Simulation summary

Within r²SCAN, AuPb [P63/mmc] is found to have a net magnetic moment of 0.00 μB per atom.

HfBeSi [No. 194] was studied in r²SCAN, where its net magnetic moment equals 0.00 μB per atom.

KCuCO3 [P21/m] was studied in r2SCAN+rVV10, where its net magnetic moment equals 0.00 μB per atom.

Within GGA-PBE, NaVWO$_6$ [No. 146] is found to have a net magnetic moment of 0.00 μB per atom.

Within r²SCAN, SrAl(HF$_2$)F$_4$ [No. 5] is found to have a net magnetic moment of 0.00 μB per atom.

Within vdW-DF3-opt2, PdZr$_2$Se$_2$S$_2$ [No. 6] is found to have a net magnetic moment of 0.00 μB per atom.

Within r2SCAN+rVV10, HfCuSiAs [No. 129] is found to have a net magnetic moment of 0.00 μB per atom.

Within r²SCAN, SrSiO$_2$(OH)$_2$ [No. 43] is found to have a net magnetic moment of 0.00 μB per atom.

sodium hexafluoroyttrate [No. 225] was studied in r2SCAN+rVV10, where its net magnetic moment equals 0.00 μB per atom.

Cs3BN2 [C2/c] was studied in r2SCAN+rVV10, where its net magnetic moment equals 0.00 μB per atom.

NiP$_8$ [No. 82] was studied in r²SCAN, where its net magnetic moment equals 0.00 μB per atom.

Within r²SCAN, YAlAc$_2$O$_6$ [No. 225] is found to have a net magnetic moment of 0.00 μB per atom.

Within r²SCAN, Mg2CrB6 [P6/mmm] is found to have a net magnetic moment of 0.00 μB per atom.

Within r²SCAN, YbMgGa [No. 189] is found to have a net magnetic moment of 0.00 μB per atom.

Within r²SCAN, ZrBeAs [No. 129] is found to have a net magnetic moment of 0.00 μB per atom.

potassium bicarbonate [No. 1] was studied in GGA-PBEsol, where its net magnetic moment equals 0.00 μB per atom.

RbOH [P4/nmm] was studied in r²SCAN, where its net magnetic moment equals 0.00 μB per atom.

NaBaBi [P-62m] was studied in r2SCAN+rVV10, where its net magnetic moment equals 0.00 μB per atom.

Na$_3$Y$_2$Rh$_9$O$_{18}$ [No. 12] was studied in r²SCAN, where its net magnetic moment equals 0.00 μB per atom.

Within r2SCAN+D4, PtHf$_2$Se$_4$S$_2$ [No. 164] is found to have a net magnetic moment of 0.00 μB per atom.

strontium gallium tantalate [No. 87] was studied in r²SCAN, where its net magnetic moment equals 0.00 μB per atom.

Li$_5$AgAs$_2$ [No. 59] was studied in HSE, where its net magnetic moment equals 0.00 μB per atom.

Within HSE, γ′-gallium selenide [No. 166] is found to have a net magnetic moment of 0.00 μB per atom.

Within r²SCAN, KCu$_4$As$_2$ [No. 166] is found to have a net magnetic moment of 0.00 μB per atom.

chalcopyrite copper iron sulfide was studied in HSE, where its net magnetic moment equals 0.00 μB per atom.

Within r²SCAN, FeCoP$_5$S [No. 12] is found to have a net magnetic moment of 0.00 μB per atom.

Mg$_2$Ag$_2$Al [No. 107] was studied in r²SCAN, where its net magnetic moment equals 0.00 μB per atom.

Within r2SCAN+rVV10, zinc phosphorus triselenide [No. 162] is found to have a net magnetic moment of 0.00 μB per atom.

Within r²SCAN, Li$_5$OBr$_3$ [No. 123] is found to have a net magnetic moment of 0.00 μB per atom.

Li$_8$BaCd [No. 12] was studied in r2SCAN+rVV10, where its net magnetic moment equals 0.03 μB per atom.

samarium oxybromide [No. 166] was studied in r2SCAN+rVV10 (remark: 4f moments left out), where its net magnetic moment equals 0.00 μB per atom.

δ-aluminum hydroxide was studied in r²SCAN, where its net magnetic moment equals 0.00 μB per atom.